First-principles data

Crystal, Symmetry, Theory, Reflectance at 589 nm [%], Refractive index at 589 nm
CsNaMgSe2, I-4m2, HSE06+BSE, 16.87, 2.394